DFT results

We ran GGA-PBEsol on randomly placed interstitial N atoms in CoSi (P213) (3.1 per 100 lattice sites, begun with parallel moments) and found that its typical dNN(N–N) is 4.42 Å, its typical dNN(N→Co) is 1.82 Å, its typical dNN(N→Si) is 1.71 Å, its typical dNN(Co–Co) is 2.68 Å, its typical dNN(Co→Si) is 2.29 Å and its typical dNN(Si–Si) is 2.68 Å.